At the DFT-r2SCAN level, cubic Mg₄TeS₃ (No. 221) shows a shear modulus of 48 GPa and a Young's modulus of 116 GPa.

At the DFT-r2SCAN level, Nb3C2 (Immm) shows a shear modulus of 134 GPa and a Young's modulus of 337 GPa.